DFT results

KCO2H [Cmcm], (100) in-plane biaxial strain of +2%, no out-of-plane cell relaxation
functional: HSE06
absorption edge at α = 10 μm⁻¹: 7.302 eV
reflectivity R(λ = 589 nm): 3.583 %
n(589 nm): 1.467
imaginary part of the refractive index at 589 nm: 0.000
n(193 nm): 1.658
imaginary part of the refractive index at 193 nm: 0.002